Computed values

| Compound | System | Method | Nb-N distance to the leaving ligand in the reactant [Å] | Total Wiberg-Mayer bond order to the leaving ligand | Relaxed force constant of the bond that breaks [N/m] | Bader charge on the leaving ligand in the reactant [e] | Electronic dissociation energy to unrelaxed fragments [kJ/mol] |
|---|---|---|---|---|---|---|---|
| gas-phase reaction NbCl5(py) → NbCl5 + pyridine | py: pyridine | PBE0-D3(BJ) | 2.375 | 0.33 | 95 | 0.12 | 152 |